Computed values

formula  system  method  remark  result
amorphous In-Zn oxide (In:Zn = 1:2)  Zn atom (with a share of the trapped electrons; neighbours O at 1.90, 1.93, 1.96 and 2.20 Å; nearest metal Zn at 2.92 Å; 2.23 Å from the defect) at an O vacancy (charge 0; the missing O was bonded to 2 In and 2 Zn; nearest metals Zn at 2.1 Å, Zn at 2.2 Å, In at 2.3 Å, In at 2.6 Å and Zn at 3.3 Å)  HSE06 ΔSCF on r2SCAN geometries  not checked against measurements; a learned potential made the glass  Zn 2p BE shift vs. mean Zn BE of the defect-free film 0.08 eV
amorphous oxide of In and Ga in the atomic ratio 1:5  Ga atom (neighbours O at 1.84, 1.85 and 1.89 Å; H at 1.57 Å; nearest metal Ga at 2.95 Å; 1.57 Å from the defect) at an O vacancy holding one H (charge -1; as H on metal; the missing O was bonded to 3 Ga; nearest metals Ga at 1.4 Å, Ga at 1.9 Å, Ga at 2.0 Å, Ga at 3.2 Å and Ga at 3.5 Å)  HSE06 ΔSCF on r2SCAN geometries  not checked against measurements; a learned potential made the glass; metals trap two of the electrons, and in HSE06 such forms are almost never as stable as charge +1; without the cell's charged background, about 0.2 eV higher per unit of positive charge  Ga 2p BE shift vs. mean Ga BE of the defect-free film -0.48 eV
hexagonal GeO$_2$  complex of substitutional nitrogen on the oxygen site and substitutional nitrogen on the oxygen site, charge +1, spin 1/2, about C1 symmetry  r2SCAN on HSE06 geometries  -  total germanium spin population 0.01 electrons; total nitrogen spin population 0.93 electrons; total oxygen spin population 0.06 electrons
bare W(110)  C atom (in C5H5; bonded to H and 2 C, and to 2 W of the surface) of the adsorbed product of the step CoCp2 → Co(C5H5)* + C5H5*, coverage 0.88 per nm²  r2SCAN ΔSCF on r2SCAN+rVV10 geometries  not checked against measurements; the product may have lower forms  shift in C 1s core ionisation energy (binding energy plus adsorbate-free surface work function) relative to carbon attached to 4 H in CH$_4$ gas -1.66 eV; initial-state C 1s binding energy shift (vs. C bound to 4 H in gaseous CH$_4$, work function of the adsorbate-free surface added) 2.65 eV; final-state (FS) term of the C 1s CLS (ref. C bound to 4 H in CH$_4$ gas, adsorbate-free surface WF added) -4.31 eV
hydroxylated α-cristobalite SiO$_2$(101) (single silanols, 4.9 OH/nm²)  band of the Si-O stretch of O bonded to Hf and Si (mixed with the Hf-O stretch of O bonded to Hf and Si; one mode per cell) at the reacting site after the step Hf-O-H* + Hf(NMe2)4 → Hf-O-Hf(NMe2)3* + HNMe2 (earlier: HfCl4 binds at O-H and loses Cl as HCl, then H2O replaces the grafted group's Cl with OH, releasing HCl (three times)), 1.6 nm² cell  rev-vdW-DF2  the product may have lower forms  average length of the stretching bonds 1.622 Å
a-In–Ga–Zn–O with cation ratio In:Ga:Zn = 1:1:2  H atom (of a hydroxyl; nearest O at 0.967 and 2.35 Å; its O has In at 2.18 Å (which has 6 O), In at 2.19 Å (6 O)) at an O vacancy holding two H (charge +2; as one H on metal and a hydroxyl; the missing O was bonded to 1 Ga and 2 Zn; nearest metals Ga at 1.9 Å, Zn at 2.0 Å, Zn at 2.5 Å, Ga at 3.3 Å and Zn at 3.4 Å)  HSE06 on r2SCAN geometries  such values missed their lab check, which had only other elements; a learned potential made the glass  ²H quadrupole coupling constant C_Q 0.301 MHz; asymmetry parameter of the nuclear quadrupole interaction 0.03
a-In–Ga–Zn–O with cation ratio In:Ga:Zn = 1:3:6  O atom (bonded to 1 Ga and 2 Zn; 3.53 Å from the defect) at an O vacancy holding one H (charge -1; as H on metal; the missing O was bonded to 1 Ga and 3 Zn; nearest metals Zn at 1.9 Å, Zn at 2.0 Å, Ga at 2.1 Å, Zn at 2.7 Å and Ga at 2.8 Å)  r2SCAN  such values missed their lab check; a learned potential made the glass; metals trap two of the electrons, and in HSE06 such forms are almost never as stable as charge +1  ¹⁷O QCC (C_Q) 4.84 MHz; asymmetry parameter of the nuclear quadrupole interaction 0.69
Si$_2$H$_6$_ads → 2 SiH$_3$_ads on HfSi(210) (Si termination, b < c < a)  -  rev-vdW-DF2  this method missed its lab check; an adsorbate has partly split  reaction barrier measured from the adsorbed reactant 0.61 eV